crystal & case & method & remark & ⁹¹Zr principal hyperfine coupling constant of smallest magnitude [MHz] & ⁹¹Zr principal hyperfine coupling constant of intermediate magnitude [MHz] & zirconium-91 principal hyperfine coupling (largest in magnitude) [MHz] \\
\hline
monoclinic ZrO2 & pair made of Y replacing Zr and Ta replacing Zr, charge -1, spin 1/2, about C1 symmetry, nucleus: Zr with 7 O at 2.07 to 2.26 Å, 3.46 Å from the atom with the most spin & HSE06 & hardly checked against measurements for such a metal; the isotropic part is numerically unsure by about 3 MHz; the isotropic part lacks core polarization & -4.84 & -5.06 & -6.47 \\